Computed values

| formula | symmetry | method | incompressibility [GPa] |
|---|---|---|---|
| CaLaAg2Pb2 | P-3m1 | MACE-MPA-0 (machine-learned potential) | 39 |
| TiNbCo2Si4 | P-4m2 | SevenNet-0 (machine-learned potential) | 183 |